Si2Cl6 adsorbate on non-crystalline SiO2 with an areal density of 4.1 Si-CH3 groups per nm², associative (non-dissociative) adsorption at 0.69 nm⁻²
functional: HSE06-D3//r2SCAN+rVV10
remark: not checked against measurements; one small patch, and a learned potential made the glass
adsorption energy, defined as E(adsorbate/surface) − E(surface) − E(free adsorbate): -0.69 eV

InGaZnO4 (amorphous, low density, 5.24 g/cm³), O atom (bonded to 3 In; 3.57 Å from the defect) at an O vacancy holding one H (charge -1; as H on metal; the missing O was bonded to 2 In and 2 Zn; nearest metals In at 1.5 Å, In at 2.1 Å, Zn at 2.5 Å, Zn at 2.6 Å and Ga at 3.9 Å)
functional: HSE06 on r2SCAN geometries
remark: such values missed their lab check; a learned potential made the glass; metals trap two of the electrons, and in HSE06 such forms are almost never as stable as charge +1
electric quadrupole coupling constant C_Q of the O-17 nucleus: 5.16 MHz

the reaction NH3* + O* → NH2* + OH* on Ru(0001) precovered with 7.9 O per nm², 1.02 nm² cell
functional: rev-vdW-DF2
remark: this method missed its lab check on clean surfaces' barriers; a lower minimum lies just before the saddle; no saddle was found on the path
energy of the highest point on the proposed path relative to the reactants adsorbed separately: 1.16 eV

interstitial O at the Σ27 35.4° asymmetric GB (1 -4 1)/(-11 -4 5) in fcc Rh, MLIP stability rank 104/146 (rank 1 most stable), solute coverage 1.09 atoms/nm²
functional: r2SCAN
remark: not checked against measurements
segregation energy vs. lowest-energy bulk site in Rh (E_seg < 0: bound): -0.63 eV

Σ25 (430)[001] symmetric tilt grain boundary in CsCl-type NiAl
functional: PBEsol
remark: not checked against measurements; may depend on the cell's size
W_sep: 3.09 J m-2

SiF4 adsorption complex on clean Mo(110), coverage 0.89 per nm², reacted: split into SiF3 (on Mo) and F (on Mo), 1 Si-F bond opened
functional: vdW-DF2
remark: the same calculation in r2SCAN+rVV10 missed its lab check; other products may be lower
reactive adsorption energy relative to the gas-phase molecule (negative = exothermic): -0.91 eV

Cl⁺ fragment ion production via e⁻ + AsHCl2 → AsHCl + Cl⁺ + 2e⁻ in the gas phase
functional: CCSD(T)//ωB97X-D3(BJ)
remark: not checked against measurements
thermodynamic threshold energy at 0 K: 16.01 eV

Ruddlesden-Popper Sr4Ti3O10 with 1 Hf for Ti in 2 formula units, stress-free, space group C2/m
functional: r2SCAN+rVV10
remark: not checked against measurements
greatest distance of any O atom from its ideal site: 0.39 angstrom

the gas-phase dissociative electron attachment e⁻ + VOCl → VO + Cl⁻
functional: r2SCAN-D4//ωB97X-D3(BJ)
remark: not checked against measurements
thermodynamic threshold energy at 0 K: 0.70 eV

gaseous AlCl3, 10 Pa in a N2 background of 100 Pa
functional: r2SCAN-D4//PBE0-D3(BJ)
remark: not checked against measurements
log10 of the thermodynamic equilibrium fraction of formula units found as monomers at T = 100 °C: -2.9
log10 of the thermodynamic equilibrium fraction of formula units found as monomers at T = 200 °C: -0.9
log10 of the thermodynamic equilibrium fraction of formula units found as monomers at T = 300 °C: 0.0
log10 of the thermodynamic equilibrium fraction of formula units found as monomers at T = 400 °C: 0.0

polar orthorhombic (Pca21) HfO2 with Sn on 12.5% of the cation sites, stress-free, one quasi-random Hf28Sn4O64 cell
functional: r2SCAN+rVV10
volume per cation site: 33.16 Å³
mean polar shift of the anions from ideal fluorite positions: 0.273 angstrom

self-supporting (001)-cut sheet of tetragonal anatase (I41/amd) TiO2 made up of 3 layers of cations, no adsorbates
functional: r2SCAN on r2SCAN+rVV10 geometries
remark: not checked against measurements; these methods wrongly put other TiO2 phases below rutile
excess energy over the rutile-type (P42/mnm) bulk crystal: 653.1 meV per cation
total energy of the uncleaved crystal relative to that of bulk rutile (space group P42/mnm): -42.5 meV per cation

tetragonal HfSiO4 (I41/amd, tetragonal), V_O-P_Si associate, lowest-energy configuration for each charge state
functional: HSE06
remark: not checked against measurements
ΔE_form at ε_vol = -1.5% (hydrostatic), q = +1, E_F at VBM: -88 meV
ΔE_form at ε_vol = +1.5% (hydrostatic), q = +1, E_F at VBM: 75 meV
formation enthalpy change of the defect in charge state +1 with -2% equibiaxial strain in the (001) plane, Fermi energy at the valence-band edge: -119 meV
formation enthalpy change of the defect in charge state +1 with +2% equibiaxial strain in the (001) plane, Fermi energy at the valence-band edge: 17 meV
change in defect formation energy at -1% strain under uniaxial stress along [100] for charge state +1, most favorable orientation, Fermi level at the VBM: -30 meV
change in defect formation energy at +1% strain under uniaxial stress along [100] for charge state +1, most favorable orientation, Fermi level at the VBM: -7 meV

amorphous Si3N4 surface with 4.3 NH2 nm⁻² and 4.3 NH nm⁻², reaction [C11H19O2]* + Hf(NMe2)4 → NMe2* + [C11H19O2]Hf(NMe2)3 (Hf(NMe2)4 = tetrakis(dimethylamido)hafnium) at a full inhibitor layer of 2,2,6,6-tetramethyl-3,5-heptanedione (enol) (bound by Hthd + NH2* → C11H19O2* + NH3; 1.7 per nm²), 1.16 nm² supercell
functional: HSE06-D3(BJ)//r2SCAN+rVV10
remark: not checked against measurements; from a constrained structure, not a true saddle; its edge-sharing tetrahedra may be unusually reactive; one patch of a glass that a learned potential made; the slab has a lower form
transition-state level, with the zero of energy at the separated reactants: 6.58 eV
transition-state energy relative to the adsorbed state: 7.27 eV

vapor-phase conversion of Co(CO)3 into Co(SiH3)2(CO)3 via Si2H6 oxidative addition
functional: ωB97M-V//ωB97X-D3(BJ)
remark: this method missed its lab check on transition metals' reaction enthalpies; the bond is only partly broken in the product
ΔH of reaction at 298 K: -73.7 kJ mol⁻¹
Gibbs free energy of reaction at 100 °C and 1 bar: -12.5 kJ mol⁻¹
Gibbs free energy of reaction at 200 °C and 1 bar: 4.3 kJ mol⁻¹
Gibbs free energy of reaction at 300 °C and 1 bar: 21.0 kJ mol⁻¹
Gibbs free energy of reaction at 400 °C and 1 bar: 37.6 kJ mol⁻¹

the gas-phase reaction AlMe2(NC4H8) → AlMe2 + NC4H8, NC4H8: pyrrolidino
functional: a collision-limit estimate on PBE0-D3(BJ)
remark: not checked against measurements
upper-limit estimate of log10(k_∞ / s⁻¹) at T = 200 °C: -21.5
upper-limit estimate of log10(k_∞ / s⁻¹) at T = 300 °C: -14.3
upper-limit estimate of log10(k_∞ / s⁻¹) at T = 400 °C: -9.3